DFT results

amorphous InGaZnO4 of low density (5.53 g/cm³), In atom (neighbours O at 2.06, 2.10, 2.10, 2.14, 2.20 and 2.56 Å; nearest metal Ga at 3.10 Å; 2.64 Å from the defect) at interstitial H (charge +1; as a hydroxyl; nearest metals In at 2.6 Å, In at 2.6 Å, Ga at 2.8 Å, Zn at 3.1 Å and In at 3.1 Å) by r2SCAN ΔSCF (remark: not checked against measurements; a learned potential made the glass; includes a lasting rearrangement of the glass; without the cell's charged background, about 0.2 eV higher per unit of positive charge) → core-level In 3d binding-energy shift (relative to its element's mean in the defect-free film) -0.28 eV